{"formula": "amorphous GaZnO_x (Ga/Zn = 1/5)", "case": "Zn atom (bonded to 4 O; 4.00 Å from the defect) at an O vacancy holding one H (charge -1; as H on metal; the missing O was bonded to 4 Zn; nearest metals Zn at 1.9 Å, Zn at 2.0 Å, Zn at 2.1 Å, Zn at 2.2 Å and Zn at 3.4 Å)", "xc": "HSE06 on r²SCAN geometries", "remark": "such values missed their lab check; a learned potential made the glass; it may ionize in a larger cell; metals trap two of the electrons, and in HSE06 such forms are almost never as stable as charge +1", "C_Q (e²qQ/h) of ⁶⁷Zn [MHz]": -23.5}